First-principles data

Within ωB97M-V/SMD//B3LYP-D4 with no outer waters, [Ce(HO<sub>2</sub>)(H<sub>2</sub>O)<sub>6</sub>]²⁺ dissolved in water (distorted square antiprismatic, doublet, ligand bound by 1 O and 1 OH, protonated at coordinated O; ligand, in any protonation state: peroxide) is found to have a Ce–O(ligand) Wiberg bond index of 0.66, a Wiberg bond order from Ce to the ligand's OH of 0.28, a lowest Ce–O(H2O) WBI of 0.28 and a Ce–H₂O Wiberg bond order (highest value) of 0.30.